At the PET-OMat-S (machine-learned potential) level, WMoO6 (P4/mmm) (remark: without LO-TO splitting) shows a top zone-centre optical mode of 910 1/cm.

According to MACE-MPA-0 (machine-learned potential), Be3Al (P-6m2) (remark: doubtful: it relaxed to a cell whose proportions differ from the given one's by over 8%; without LO-TO splitting) has a top zone-centre optical mode of 562 1/cm.

According to GGA-PBE, MgSiAs2 (R-3m) (under biaxial strain of +1% in the (0001) plane) (remark: without LO-TO splitting) has a top zone-centre optical mode of 261 1/cm.

At the GGA-PBEsol level, MgSiSb2 (I-42d) (remark: without LO-TO splitting) shows a top zone-centre optical mode of 337 1/cm.